Calculated properties

We ran r2SCAN+D3(BJ) on a vanadium dopant on a germanium site in GeO2 (space group I4/m, tetragonal) (8.33% V) and found that its M_tot per cell is 1 μ_B and its maximum local spin moment is 0.841 μ_B.